compound  system  method  remark  bond strength (BDE, 0 K) [eV]
the gas-phase dissociation AlH(NHtBu) → Al(NHtBu) + H  -  PBE0-D3(BJ)//ωB97X-D3(BJ)  not checked against measurements  1.81
gas-phase dissociation InMe2(CF3) → InMe2 + CF3  -  PBE0-D3(BJ)//ωB97X-D3(BJ)  not checked against measurements  2.63
gas-phase dissociation Ga(NMe2)2 → Ga(NMe2) + NMe2  -  PBE0-D3(BJ)//ωB97X-D3(BJ)  not checked against measurements  1.00
reaction AlOI(g) → AlO(g) + I(g)  -  B2GP-PLYP-D3(BJ)//ωB97X-D3(BJ)  not checked against measurements  3.17
the gas-phase dissociation Si(SiCl3)Cl → SiCl + SiCl3  -  r2SCAN-D4//ωB97X-D3(BJ)  not checked against measurements  2.34
cleavage of the Ga(NH2)2–NH2 bond in gas-phase Ga(NH2)3  -  r2SCAN-D4//ωB97X-D3(BJ)  not checked against measurements  3.56
gas-phase dissociation In(allyl)3 → In(allyl)2 + allyl  -  B2GP-PLYP-D3(BJ)//ωB97X-D3(BJ)  not checked against measurements  1.90
reaction MoCl2Br2(g) → MoCl2Br(g) + Br(g)  -  r2SCAN-D4//ωB97X-D3(BJ)  not checked against measurements  3.10
the gas-phase dissociation ReO2(NMe2) → ReO(NMe2) + O  -  r2SCAN-D4//ωB97X-D3(BJ)  not checked against measurements  7.51
gas-phase dissociation Mo(OMe)3 → Mo(OMe)2 + OCH3  -  PBE0-D3(BJ)//ωB97X-D3(BJ)  not checked against measurements; a ground state's spin is unsure  4.12
cleavage of the Ir(CO)3–CO bond in gas-phase Ir(CO)4  -  ωB97M-V//ωB97X-D3(BJ)  not checked against measurements  1.32
reaction Y(SiH3)Cl2(g) → Y(SiH3)Cl(g) + Cl(g)  -  PBE0-D3(BJ)//ωB97X-D3(BJ)  not checked against measurements  5.29
gas-phase dissociation Br2 → Br + Br  parent molecule: bromine  ωB97M-V//ωB97X-D3(BJ)  not checked against measurements  1.79
cleavage of the SiCl2–NCO bond in gas-phase SiCl2(NCO)  -  B2GP-PLYP-D3(BJ)//ωB97X-D3(BJ)  not checked against measurements  3.31
reaction SbOCl(g) → SbO(g) + Cl(g)  -  ωB97M-V//ωB97X-D3(BJ)  not checked against measurements  3.40
reaction CoHCl(g) → CoCl(g) + H(g)  -  ωB97M-V//ωB97X-D3(BJ)  not checked against measurements  2.60
reaction NHCl(g) → NCl(g) + H(g)  -  B2GP-PLYP-D3(BJ)//ωB97X-D3(BJ)  not checked against measurements  3.22
homolytic cleavage of the Fe–O bond in gaseous FeO  -  B2GP-PLYP-D3(BJ)//ωB97X-D3(BJ)  not checked against measurements  3.36
gas-phase dissociation SnH3(OiPr) → SnH2(OiPr) + H  -  ωB97M-V//ωB97X-D3(BJ)  not checked against measurements  3.12
cleavage of the Ge(NH2)3–NH2 bond in gas-phase Ge(NH2)4  -  CCSD(T)//ωB97X-D3(BJ)  not checked against measurements  3.86
the gas-phase dissociation TeMe(SH) → TeMe + SH  -  B2GP-PLYP-D3(BJ)//ωB97X-D3(BJ)  not checked against measurements  2.16
gas-phase dissociation SeCl(NEtMe) → SeCl + NEtMe  -  PBE0-D3(BJ)//ωB97X-D3(BJ)  not checked against measurements  2.26
reaction SbO(OH)2(g) → Sb(OH)2(g) + O(g)  -  CCSD(T)//ωB97X-D3(BJ)  not checked against measurements  3.24
the gas-phase dissociation Ti(iPr)Cl3 → TiCl3 + iPr  -  r2SCAN-D4//ωB97X-D3(BJ)  not checked against measurements  2.04
gas-phase dissociation TaCl(OEt) → TaCl + OEt  -  ωB97M-V//ωB97X-D3(BJ)  not checked against measurements; a ground state's spin is unsure; spin-contaminated; a structure keeps a stray imaginary mode  5.35
the gas-phase dissociation ZnEt(OSiH3) → ZnEt + SiH3O  -  PBE0-D3(BJ)//ωB97X-D3(BJ)  not checked against measurements  4.42
gas-phase dissociation Mo(CO)5(PMe3) → Mo(CO)5 + PMe3  -  B2GP-PLYP-D3(BJ)//ωB97X-D3(BJ)  not checked against measurements  2.26
gas-phase dissociation Cu(NH2)(acac) → Cu(acac) + NH2  acac: acetylacetonato  B2GP-PLYP-D3(BJ)//ωB97X-D3(BJ)  not checked against measurements; the double hybrid and the other functionals disagree  1.67
the gas-phase dissociation SnCl3(NC4H8) → SnCl3 + NC4H8  ligand: pyrrolidino  r2SCAN-D4//ωB97X-D3(BJ)  not checked against measurements  2.15
gas-phase dissociation RuMe(CO) → Ru(CO) + CH3  -  B2GP-PLYP-D3(BJ)//ωB97X-D3(BJ)  not checked against measurements  2.32
reaction AlH2(NH3)(g) → AlH(NH3)(g) + H(g)  -  ωB97M-V//ωB97X-D3(BJ)  not checked against measurements  2.36
the gas-phase dissociation SnFI2 → SnFI + I  -  CCSD(T)//ωB97X-D3(BJ)  not checked against measurements  0.75